formula  space group  functional  heat of formation [eV atom⁻¹]
BaPtAs  P213  GGA-PBEsol  -0.98
CsMgCl₃  R3̄m, rhombohedral  GGA-PBEsol  -2.03